(0001) face of ruthenium with atomic oxygen adsorbed in one of every four hcp hollows (2×2 periodicity), bis(cyclopentadienyl)ruthenium adsorbed, 1.01 nm² cell, gas at 10 Pa by transition-state theory on optB88-vdW//r2SCAN+rVV10 (remark: not checked against measurements) → log10 θ<sub>mol</sub>,eq (fractional, non-reactive) at 250 °C -3.8
amorphous SiO<sub>2</sub> with 4.1 OH/nm², tricarbonyl(trimethylenemethane)ruthenium adsorbed on a full inhibitor layer of butyl(dimethylamino)dimethylsilane (bound by SiMe2(nBu)(NMe2) + H* → SiC6H15* + C2H7N; 2.1 per nm²), less one molecule per cell,, 1.45 nm² cell, gas at 10 Pa by transition-state theory on r2SCAN+rVV10 (remark: not checked against measurements; one patch of a glass that a learned potential made; the slab has a lower form; with estimated vibrations) → log10 θ<sub>mol</sub>,eq (fractional, non-reactive) at 250 °C -7.9